Relaxed structures from a DFT study of interstitial O near the interface of amorphous HfO2 on amorphous InGa3Zn2O8

They can include metastable forms and reference structures, such as a clean host or a free molecule. Learned potentials proposed many of the starting structures, and made any amorphous part.

A periodic cell (Ga30Hf40In10O161Zn20, charge +1, net moment 1 μB), relaxed in r2SCAN:
261
Lattice="11 0 0 0 11 0 0 0 25.96" pbc="T T T"
O 6.307 8.386 0.014
Ga 0.882 4.834 0.216
O 0.621 1.308 0.362
Ga 1.825 9.338 0.558
O 4.526 5.731 0.741
O 4.29 10.981 0.657
O 0.567 8.021 0.818
O 3.466 8.451 0.913
Zn 4.773 1.882 0.985
O 10.288 5.822 0.96
In 9.716 2.441 1.079
O 7.707 9.947 1.344
Zn 7.285 0.846 1.729
O 1.845 5.502 1.701
O 7.188 5.865 1.721
Zn 7.092 7.964 1.792
In 9.796 9.814 1.836
O 1.042 10.355 1.936
Ga 1.397 1.294 2.108
O 6.222 2.62 2.145
Zn 5.715 4.572 2.089
Ga 4.51 9.771 2.091
O 3.155 2.02 2.162
Ga 0.519 6.773 2.286
O 9.053 7.775 2.342
O 0.588 3.035 2.359
O 9.343 0.866 2.463
Ga 8.904 5.615 2.54
In 3.475 6.763 2.466
O 8.905 3.727 2.561
Zn 2.639 3.828 2.7
O 5.237 8.078 2.858
O 5.775 0.06 2.977
O 1.717 7.866 3.166
O 4.241 4.891 3.38
O 3.357 10.172 3.48
Zn 7.555 2.873 3.627
O 10.598 5.799 3.573
Zn 4.063 1.02 3.69
Ga 1.52 9.679 3.729
Ga 0.157 4.064 3.865
O 1.176 0.776 4.048
O 10.295 9.657 3.999
O 8.182 6.057 4.303
In 10.084 0.811 4.492
In 9.051 7.963 4.494
Ga 6.744 10.667 4.47
O 1.888 4.233 4.571
Ga 5.45 7.897 4.706
O 7.097 8.904 4.703
O 8.013 1.006 4.913
O 3.464 6.888 4.866
O 10.229 2.973 5.022
O 6.627 3.564 5.118
O 3.702 2.029 5.226
Ga 3.45 5.04 5.154
Ga 7.213 5.205 5.564
O 1.613 9.341 5.586
O 5.891 6.453 5.715
O 5.862 0.279 5.968
In 1.901 1.361 5.971
Ga 2.732 8.024 6.088
Zn 5.069 2.932 6.167
O 4.545 8.717 6.313
O 10.81 0.38 6.541
O 9.703 7.944 6.469
Zn 10.99 9.367 6.632
Ga 7.457 1.173 6.736
Ga 10.409 3.426 6.787
O 4.07 4.553 6.836
Ga 4.698 10.416 7.067
O 3.014 0.114 7.349
O 1.042 2.726 7.299
O 7.913 5.212 7.3
O 10.497 5.179 7.269
Zn 5.6 7.254 7.395
O 9.074 2.348 7.584
O 6.309 2.358 7.58
Ga 9.109 6.631 7.611
O 1.992 7.431 7.662
O 8.295 10.803 7.744
Ga 9.925 0.643 8.203
Zn 0.914 5.876 8.23
O 7.358 7.659 8.227
O 0.355 9.882 8.624
O 5.743 10.402 8.581
In 7.678 3.633 8.715
Ga 4.181 4.704 8.76
Ga 7.416 9.452 8.764
Ga 2.153 10.422 8.83
O 4.511 6.693 8.88
Zn 1.715 2.707 9.02
O 3.735 2.907 9.115
Zn 5.484 1.559 9.15
O 10.163 6.932 9.217
Ga 2.806 7.436 9.387
O 3.42 9.226 9.425
O 5.978 4.652 9.57
O 2.331 5.503 9.561
O 1.937 0.825 9.964
O 9.925 1.038 10.048
Ga 10.707 8.734 9.97
O 8.919 9.4 10.019
O 7.18 2.065 10.115
In 6.331 6.663 10.132
O 8.777 4.227 10.522
O 6.371 8.849 10.469
Ga 4.811 9.928 10.53
O 1.335 7.901 10.567
O 4.849 0.736 10.735
O 1.068 3.22 10.745
Ga 9.526 5.919 10.697
Ga 8.311 0.91 10.984
In 3.354 2.08 11.126
Zn 0.514 0.495 11.178
O 8.15 6.974 11.216
Ga 1.813 4.894 11.372
Ga 7.945 8.863 11.55
Zn 7.229 3.45 11.66
O 3.489 4.097 11.659
O 10.953 5.409 11.687
O 5.162 6.606 11.849
O 0.027 9.634 11.807
In 10.304 3.12 12.051
O 4.255 9.397 12.209
O 7.707 10.633 12.19
O 8.39 2.035 12.511
Ga 4.775 5.003 12.533
Ga 1.145 8.101 12.465
O 2.071 6.378 12.784
O 2.918 1.122 12.888
O 0.1 1.295 12.918
Zn 5.346 8.108 13.046
O 6.039 3.802 13.063
O 1.207 3.786 13.336
O 7.335 8.29 13.33
O 10.626 7.497 13.443
Zn 10.315 10.467 13.425
Zn 3.34 10.325 13.533
O 9.586 4.239 13.734
Hf 0.158 5.535 13.843
O 7.706 7.086 13.801
O 2.125 8.669 14.028
Hf 7.394 0.862 14.085
Hf 1.766 2.098 14.147
O 4.223 5.274 14.312
Hf 3.086 6.898 14.663
O 8.818 10.68 14.706
O 5.705 1.854 14.929
O 4.853 7.914 14.892
Zn 9.548 7.77 15.005
O 0.232 10.45 15.134
Hf 5.281 3.8 15.194
O 6.131 10.449 15.188
O 8.518 2.124 15.317
O 1.576 5.686 15.311
O 3.001 10.885 15.372
O 3.147 2.906 15.475
O 7.011 4.883 15.628
O 10.022 5.876 15.636
Hf 8.859 4.144 15.692
O 0.667 1.882 15.828
Hf 9.942 0.8 16.097
O 8.046 8.016 16.142
Hf 1.577 9.445 16.13
Hf 4.718 0.554 16.28
Hf 6.136 8.702 16.328
O 2.624 7.631 16.581
O 10.889 8.064 16.694
O 10.992 4.013 16.987
Hf 0.635 6.142 17.067
Hf 1.873 2.969 17.193
O 5.264 3.933 17.195
O 4.664 9.71 17.369
O 5.454 7.14 17.542
O 9.892 10.374 17.561
O 6.017 1.107 17.73
O 8.425 4.276 17.67
Hf 6.758 5.513 17.848
O 3.502 1.74 17.856
O 9.567 1.832 17.866
Hf 8.982 8.513 17.905
O 2.065 10.101 17.893
O 2.164 4.835 18.001
O 7.234 9.544 18.078
Hf 3.639 8.04 18.4
O 1.054 1.756 18.654
O 8.153 6.787 18.705
Hf 10.063 3.63 18.838
Hf 5.257 2.753 18.873
O 10.728 5.737 18.878
O 1.656 7.517 19.014
Hf 2.686 0.457 19.347
Hf 10.177 0.464 19.25
Hf 6.556 0.007 19.407
O 6.096 4.674 19.509
O 3.841 6.404 19.646
O 10.103 8.363 19.601
O 6.974 2.073 19.852
Hf 1.788 5.616 19.924
O 4.666 0.915 20.027
O 3.478 9.404 19.99
O 8.842 4.481 20.213
O 0.821 10.71 20.196
O 8.481 10.78 20.164
O 0.733 3.907 20.302
Hf 9.441 6.428 20.45
O 9.872 2.084 20.477
O 4.145 3.41 20.451
Hf 0.893 8.716 20.559
O 2.364 1.576 21.148
O 6.227 9.787 21.051
Hf 4.738 5.296 21.196
Hf 7.641 3.272 21.326
O 0.395 6.729 21.29
O 8.084 7.659 21.344
Hf 0.573 2.325 21.536
O 2.67 5.573 21.746
Hf 4.409 9.026 21.856
Hf 8.187 9.596 21.876
Hf 4.199 1.995 22.042
O 6.628 4.881 22.026
O 5.32 7.166 22.006
O 10.328 9.431 21.985
O 2.318 8.405 22.081
O 9.122 5.636 22.438
O 6.221 2.128 22.513
O 4.202 10.939 22.52
O 4.239 3.965 22.919
O 8.694 2.808 22.986
Hf 7.258 6.647 22.957
O 0.475 3.488 23.139
Hf 1.657 6.74 23.087
O 0.45 0.935 23.232
O 7.288 8.666 23.543
O 8.73 10.747 23.529
Hf 10.732 10.148 23.795
Hf 9.645 4.389 23.923
O 3.178 1.699 24.034
O 0.376 8.185 23.985
O 4.296 8.898 24.009
Hf 7.102 2.176 24.415
O 3.13 6.349 24.405
O 0.339 5.774 24.523
O 5.822 5.952 24.484
Hf 3.932 10.835 24.556
O 6.076 0.279 24.67
Hf 1.273 2.183 24.666
O 8.541 6.461 24.715
Hf 4.152 4.473 24.807
O 1.916 10.265 24.947
O 8.05 3.871 25.142
Hf 7.526 9.963 25.178
O 5.428 2.985 25.405
Hf 10.219 7.338 25.406
Hf 4.66 7.447 25.368
O 10.692 3.487 25.539
O 2.345 3.814 25.493
O 9.638 9.391 25.539
Zn 7.218 5.452 25.83
O 8.198 1.225 25.89

A periodic cell (Ga30Hf40In10O161Zn20, charge +1, net moment 1 μB), relaxed in r2SCAN:
261
Lattice="11 0 0 0 11 0 0 0 25.96" pbc="T T T"
O 6.277 8.404 0.009
Ga 0.87 4.84 0.202
O 0.625 1.327 0.384
Ga 1.808 9.363 0.559
O 4.511 5.74 0.742
O 4.277 10.991 0.663
O 0.504 8.084 0.846
O 10.282 5.836 0.947
O 3.441 8.46 0.914
Zn 4.774 1.888 0.994
In 9.734 2.446 1.097
O 7.71 9.96 1.317
Zn 7.291 0.852 1.717
O 1.833 5.521 1.682
O 7.177 5.869 1.714
Zn 7.081 7.977 1.781
In 9.797 9.81 1.823
O 1.051 10.379 1.946
Ga 1.405 1.306 2.128
O 6.224 2.628 2.145
Zn 5.708 4.578 2.081
Ga 4.5 9.779 2.094
O 3.159 2.035 2.176
Ga 0.509 6.786 2.277
O 9.026 7.78 2.343
O 0.592 3.05 2.372
O 9.338 0.865 2.467
Ga 8.89 5.628 2.539
In 3.466 6.773 2.468
O 8.904 3.739 2.56
Zn 2.631 3.848 2.701
O 5.231 8.087 2.854
O 5.775 0.065 2.974
O 1.711 7.869 3.165
O 4.238 4.905 3.38
O 3.354 10.174 3.49
Zn 7.554 2.883 3.625
O 10.587 5.814 3.564
Zn 4.059 1.021 3.701
Ga 1.509 9.681 3.73
Ga 0.153 4.081 3.876
O 10.3 9.656 3.986
O 1.169 0.782 4.06
O 8.171 6.064 4.303
In 10.08 0.811 4.496
In 9.052 7.968 4.493
Ga 6.745 10.673 4.467
O 1.887 4.271 4.569
Ga 5.448 7.903 4.705
O 7.095 8.908 4.701
O 8.016 1.001 4.929
O 3.463 6.906 4.872
O 10.231 2.98 5.028
O 6.618 3.569 5.113
O 3.683 2.013 5.245
Ga 3.455 5.057 5.156
Ga 7.201 5.212 5.561
O 1.608 9.355 5.591
O 5.878 6.458 5.72
O 5.858 0.285 5.962
In 1.89 1.322 5.992
Ga 2.743 8.052 6.091
Zn 5.069 2.914 6.156
O 4.554 8.729 6.322
O 9.72 7.938 6.462
O 10.808 0.374 6.556
Zn 10.992 9.366 6.66
Ga 7.45 1.157 6.754
Ga 10.414 3.432 6.794
O 4.07 4.54 6.832
Ga 4.712 10.425 7.082
O 1.042 2.716 7.305
O 7.894 5.229 7.299
O 10.486 5.183 7.277
O 3.011 0.088 7.376
Zn 5.632 7.284 7.401
O 6.296 2.35 7.583
O 9.072 2.352 7.58
Ga 9.079 6.657 7.617
O 2.007 7.473 7.677
O 8.3 10.81 7.783
Ga 9.924 0.665 8.216
Zn 0.9 5.938 8.196
O 7.377 7.697 8.218
O 5.748 10.438 8.59
In 7.663 3.634 8.694
Ga 4.211 4.707 8.737
O 0.349 9.873 8.659
Ga 7.408 9.47 8.829
O 4.518 6.699 8.87
Ga 2.159 10.4 8.863
Zn 1.764 2.686 9.002
Zn 5.471 1.534 9.173
O 3.753 2.93 9.174
O 10.175 6.943 9.205
Ga 2.818 7.447 9.404
O 2.339 5.516 9.54
O 3.419 9.228 9.524
O 5.978 4.656 9.588
O 1.928 0.823 9.967
Ga 10.665 8.723 9.994
O 9.93 1.079 10.066
O 7.155 2.08 10.109
O 8.889 9.434 10.114
In 6.305 6.674 10.162
O 8.827 4.186 10.452
O 6.361 8.859 10.47
O 1.316 7.864 10.584
O 1.131 3.214 10.745
Ga 9.521 5.894 10.667
Ga 4.807 9.915 10.652
O 4.812 0.73 10.77
Ga 8.291 0.937 10.98
O 8.148 6.958 11.115
Zn 0.521 0.421 11.175
In 3.324 2.074 11.178
Ga 1.8 4.941 11.288
Zn 7.215 3.488 11.632
O 10.937 5.334 11.686
Ga 7.889 8.867 11.658
O 3.374 4.071 11.822
O 0.007 9.602 11.814
In 10.328 3.047 11.894
O 5.125 6.614 11.882
O 7.6 10.74 12.194
O 4.389 9.345 12.343
O 8.421 2.106 12.483
Ga 1.091 8.09 12.472
Ga 4.733 5.007 12.551
O 2.019 6.338 12.807
O 2.85 1.048 12.903
O 0.049 1.233 12.874
O 6.009 3.802 13.05
Zn 5.62 8.076 13.136
O 8.381 5.338 13.21
O 7.512 8.308 13.345
O 10.539 7.459 13.399
Zn 10.268 10.396 13.435
O 0.814 3.655 13.527
O 9.292 4.4 13.559
Zn 3.382 10.278 13.581
Hf 0.231 5.586 13.853
O 2.082 8.646 14.023
Hf 7.39 0.861 14.051
Hf 1.667 1.978 14.18
O 4.246 5.299 14.352
Zn 8.818 7.408 14.423
Hf 3.142 6.96 14.675
O 8.803 10.703 14.723
O 5.719 1.876 14.923
O 4.897 7.929 14.935
O 0.28 10.514 15.079
Hf 5.321 3.824 15.2
O 6.138 10.474 15.207
O 8.598 2.184 15.261
O 1.61 5.726 15.315
O 3.081 2.873 15.425
O 3.024 10.822 15.413
O 10.008 5.821 15.553
O 7.06 4.866 15.688
O 0.664 1.84 15.914
Hf 8.924 4.092 15.918
Hf 9.937 0.779 16.1
O 7.995 7.801 16.134
Hf 1.502 9.414 16.16
Hf 4.723 0.569 16.272
Hf 6.194 8.735 16.348
O 2.687 7.68 16.571
O 10.947 8.017 16.759
O 10.925 3.996 16.987
Hf 0.611 6.109 17.056
Hf 1.893 2.955 17.186
O 5.224 3.974 17.195
O 4.765 9.779 17.49
O 10.001 10.336 17.529
O 5.459 7.192 17.59
O 6.048 1.175 17.689
O 3.505 1.75 17.835
O 8.393 4.238 17.78
Hf 9.082 8.432 17.782
O 9.55 1.811 17.873
Hf 6.735 5.568 17.855
O 2.093 10.071 17.898
O 2.13 4.829 17.984
O 7.375 9.581 17.965
Hf 3.642 8.079 18.409
O 1.062 1.778 18.668
O 8.181 6.777 18.699
Hf 5.265 2.767 18.865
Hf 10.109 3.596 18.921
O 10.728 5.713 18.886
O 1.662 7.517 19.017
Hf 10.154 0.419 19.245
Hf 2.691 0.455 19.336
Hf 6.542 10.984 19.314
O 6.106 4.688 19.512
O 3.832 6.401 19.635
O 10.098 8.365 19.569
O 6.96 2.065 19.852
Hf 1.79 5.623 19.92
O 4.666 0.912 19.983
O 3.431 9.416 20.017
O 8.447 10.789 20.136
O 0.814 10.719 20.194
O 0.753 3.895 20.328
O 8.889 4.468 20.278
O 4.151 3.411 20.45
O 9.902 2.051 20.472
Hf 9.435 6.447 20.457
Hf 0.897 8.72 20.542
O 6.197 9.763 20.959
O 2.386 1.547 21.151
Hf 4.729 5.308 21.196
Hf 7.604 3.276 21.32
O 0.391 6.736 21.281
O 8.063 7.662 21.337
Hf 0.594 2.277 21.536
O 2.665 5.583 21.745
Hf 8.145 9.604 21.838
Hf 4.404 9.038 21.857
Hf 4.207 2.002 22.043
O 6.622 4.899 22.027
O 5.295 7.172 22
O 10.296 9.428 21.958
O 2.305 8.415 22.085
O 6.219 2.138 22.523
O 9.115 5.686 22.486
O 4.247 10.951 22.527
O 4.233 3.97 22.918
O 8.701 2.795 22.95
Hf 7.235 6.67 22.97
O 0.49 3.463 23.13
Hf 1.649 6.753 23.083
O 0.443 0.926 23.233
O 7.189 8.713 23.49
O 8.701 10.745 23.499
Hf 10.698 10.143 23.768
Hf 9.672 4.354 23.872
O 3.179 1.703 24.025
O 0.376 8.198 23.984
O 4.263 8.905 24.012
Hf 7.102 2.203 24.421
O 3.107 6.351 24.41
O 0.317 5.778 24.506
O 5.795 5.966 24.481
Hf 3.933 10.844 24.562
O 6.077 0.304 24.695
Hf 1.276 2.169 24.676
O 8.47 6.621 24.748
Hf 4.144 4.481 24.807
O 1.913 10.297 24.953
O 8.038 3.939 25.061
Hf 7.509 9.956 25.152
O 5.427 3.003 25.413
Hf 10.206 7.346 25.397
Hf 4.633 7.456 25.372
O 10.681 3.489 25.53
O 2.334 3.813 25.488
O 9.621 9.412 25.508
Zn 7.22 5.493 25.817
O 8.212 1.284 25.89

A periodic cell (Ga30Hf40In10O161Zn20), relaxed in r2SCAN:
261
Lattice="11 0 0 0 11 0 0 0 25.96" pbc="T T T"
O 6.268 8.403 0.013
Ga 0.874 4.833 0.185
O 0.641 1.326 0.387
Ga 1.808 9.361 0.559
O 4.513 5.737 0.745
O 4.284 10.989 0.664
O 10.287 5.833 0.936
O 0.483 8.1 0.854
O 3.439 8.456 0.912
Zn 4.787 1.884 0.995
In 9.75 2.444 1.101
O 7.722 9.955 1.307
Zn 7.306 0.848 1.71
O 1.835 5.518 1.666
O 7.182 5.861 1.71
Zn 7.084 7.974 1.779
In 9.805 9.796 1.823
O 1.064 10.378 1.952
Ga 1.417 1.302 2.133
O 6.233 2.627 2.145
Zn 5.711 4.575 2.078
Ga 4.507 9.777 2.093
O 3.17 2.034 2.178
Ga 0.514 6.78 2.267
O 0.597 3.045 2.375
O 9.018 7.77 2.357
O 9.35 0.858 2.467
Ga 8.892 5.631 2.547
In 3.471 6.768 2.467
O 8.914 3.739 2.561
Zn 2.634 3.847 2.696
O 5.235 8.086 2.853
O 5.786 0.064 2.967
O 1.719 7.863 3.153
O 4.24 4.904 3.377
O 3.363 10.174 3.492
Zn 7.56 2.888 3.629
O 10.595 5.811 3.557
Zn 4.07 1.021 3.708
Ga 1.519 9.673 3.733
Ga 0.154 4.078 3.877
O 10.302 9.65 3.983
O 1.178 0.782 4.061
O 8.184 6.055 4.314
In 10.088 0.808 4.501
In 9.054 7.964 4.511
Ga 6.753 10.678 4.467
O 1.891 4.272 4.558
Ga 5.446 7.907 4.706
O 7.098 8.912 4.699
O 8.025 1.007 4.927
O 3.466 6.905 4.873
O 10.236 2.988 5.038
O 6.62 3.578 5.111
O 3.688 2.022 5.244
Ga 3.457 5.055 5.156
Ga 7.213 5.212 5.582
O 1.606 9.334 5.585
O 5.89 6.463 5.716
O 5.856 0.302 5.947
In 1.895 1.329 5.995
Ga 2.742 8.037 6.108
Zn 5.075 2.919 6.169
O 4.554 8.734 6.313
O 10.822 0.373 6.549
O 9.725 7.932 6.479
Zn 0.001 9.356 6.673
Ga 7.461 1.165 6.757
Ga 10.418 3.451 6.807
O 4.074 4.545 6.826
Ga 4.713 10.433 7.071
O 1.044 2.719 7.304
O 7.906 5.232 7.317
O 10.498 5.194 7.314
O 3.005 0.077 7.363
Zn 5.647 7.297 7.394
O 6.317 2.363 7.583
O 9.083 2.361 7.59
Ga 9.089 6.664 7.666
O 1.992 7.47 7.686
O 8.32 10.813 7.768
Ga 9.942 0.668 8.215
O 7.387 7.716 8.205
Zn 0.866 5.949 8.317
O 5.772 10.465 8.556
In 7.673 3.643 8.729
Ga 4.197 4.707 8.741
O 0.344 9.876 8.655
O 4.52 6.714 8.848
Ga 7.414 9.486 8.825
Ga 2.159 10.393 8.862
Zn 1.767 2.693 9
O 3.761 2.912 9.133
Zn 5.497 1.536 9.168
O 10.155 6.941 9.272
Ga 2.831 7.45 9.4
O 3.444 9.236 9.499
O 5.968 4.671 9.56
O 2.369 5.511 9.56
O 1.937 0.816 9.963
Ga 10.664 8.73 10.008
O 9.95 1.089 10.058
O 7.173 2.081 10.125
In 6.285 6.684 10.145
O 8.885 9.476 10.126
O 6.348 8.876 10.443
O 8.814 4.192 10.514
O 1.348 7.895 10.562
Ga 4.804 9.919 10.657
O 4.821 0.728 10.75
O 1.179 3.198 10.756
Ga 9.469 5.902 10.833
Ga 8.314 0.919 10.975
O 8.101 7.014 11.089
Zn 0.528 0.457 11.188
In 3.34 2.074 11.152
Ga 1.863 4.921 11.351
O 0.008 5.354 11.634
Zn 7.302 3.469 11.704
O 3.486 4.073 11.749
Ga 7.858 8.888 11.656
O 0.056 9.631 11.787
In 10.377 3.062 11.943
O 5.139 6.626 11.883
O 7.55 10.746 12.179
O 4.397 9.35 12.345
O 8.483 2.052 12.491
Ga 4.806 5.004 12.545
Ga 1.174 8.104 12.456
O 2.064 6.361 12.774
O 2.934 1.085 12.921
O 0.12 1.256 12.915
O 6.081 3.82 13.081
O 8.918 5.544 13.166
Zn 5.621 8.077 13.15
O 1.049 3.762 13.406
O 10.644 7.596 13.448
O 7.517 8.328 13.353
Zn 10.345 10.285 13.465
Zn 3.409 10.296 13.594
O 9.43 4.245 13.663
Hf 0.11 5.627 13.78
Hf 7.424 0.827 14.049
O 2.156 8.658 14.024
Hf 1.735 2.081 14.126
O 4.252 5.264 14.334
Zn 8.78 7.312 14.383
Hf 3.134 6.915 14.651
O 8.86 10.681 14.693
O 5.748 1.857 14.912
O 4.91 7.89 14.944
O 0.318 10.476 15.111
Hf 5.327 3.799 15.197
O 6.173 10.454 15.218
O 8.605 2.139 15.28
O 1.558 5.747 15.259
O 3.083 10.777 15.445
O 3.162 2.87 15.453
O 9.993 5.833 15.598
O 7.066 4.869 15.684
O 0.701 1.869 15.839
Hf 8.916 4.083 15.86
Hf 9.986 0.771 16.073
O 8.006 7.785 16.12
Hf 1.554 9.374 16.151
Hf 4.76 0.562 16.265
Hf 6.209 8.705 16.345
O 2.718 7.632 16.574
O 10.981 8.005 16.777
O 10.938 3.967 16.979
Hf 0.605 6.075 17.01
Hf 1.911 2.929 17.175
O 5.259 3.959 17.201
O 4.812 9.772 17.526
O 10.003 10.323 17.513
O 5.484 7.173 17.602
O 6.083 1.167 17.686
O 3.534 1.73 17.837
O 8.408 4.217 17.766
Hf 9.111 8.409 17.755
O 9.586 1.787 17.861
Hf 6.762 5.539 17.85
O 2.137 10.018 17.905
O 2.142 4.805 17.962
O 7.402 9.553 17.961
Hf 3.665 8.061 18.402
O 1.094 1.728 18.636
O 8.207 6.758 18.695
Hf 5.286 2.745 18.861
Hf 10.106 3.583 18.893
O 10.751 5.699 18.885
O 1.692 7.51 19.041
Hf 10.164 0.391 19.228
Hf 2.716 0.425 19.321
Hf 6.552 10.946 19.288
O 6.14 4.657 19.523
O 3.849 6.365 19.618
O 10.112 8.356 19.565
O 6.975 2.042 19.855
Hf 1.8 5.603 19.894
O 4.684 0.893 19.982
O 3.456 9.396 20.027
O 8.454 10.77 20.126
O 0.828 10.701 20.187
O 0.777 3.864 20.306
O 8.913 4.455 20.288
O 9.923 2.03 20.449
O 4.166 3.394 20.446
Hf 9.448 6.439 20.444
Hf 0.91 8.704 20.534
O 6.206 9.742 20.948
O 2.402 1.52 21.142
Hf 4.735 5.293 21.185
Hf 7.601 3.275 21.301
O 0.396 6.721 21.282
O 8.074 7.651 21.338
Hf 0.611 2.255 21.511
O 2.671 5.572 21.73
Hf 8.149 9.595 21.825
Hf 4.419 9.027 21.855
Hf 4.219 1.984 22.031
O 6.625 4.893 22.033
O 5.298 7.158 21.995
O 10.298 9.416 21.957
O 2.315 8.406 22.088
O 6.225 2.133 22.524
O 9.118 5.685 22.504
O 4.271 10.94 22.532
O 8.709 2.774 22.927
O 4.234 3.955 22.913
Hf 7.237 6.665 22.968
O 0.507 3.442 23.113
Hf 1.656 6.743 23.067
O 0.449 0.913 23.228
O 7.163 8.716 23.473
O 8.7 10.734 23.493
Hf 9.695 4.319 23.838
Hf 10.7 10.132 23.759
O 3.189 1.69 24.021
O 0.391 8.192 23.984
O 4.26 8.896 24.017
Hf 7.113 2.203 24.414
O 3.11 6.337 24.406
O 0.318 5.767 24.492
O 5.796 5.959 24.483
Hf 3.945 10.834 24.562
O 6.091 0.302 24.704
Hf 1.288 2.151 24.668
Hf 4.151 4.472 24.796
O 8.447 6.683 24.761
O 8.046 3.955 25.023
O 1.921 10.298 24.956
Hf 7.513 9.937 25.139
O 5.438 3 25.412
Hf 10.21 7.337 25.385
Hf 4.631 7.446 25.372
O 10.687 3.478 25.519
O 2.34 3.803 25.478
O 9.625 9.41 25.498
Zn 7.238 5.497 25.81
O 8.226 1.306 25.893
